Cs2RbKI4 [Cmmm] was studied in DFT (LDA), where its elastic Debye temperature θD equals 125.4 K. ordered In0.2Ga0.8P0.4Sb0.6 [R3m, No. 160] (pressurized to 1 GPa) was studied in DFT (r2SCAN), where its (V − V0)/V0 equals -1.587 %.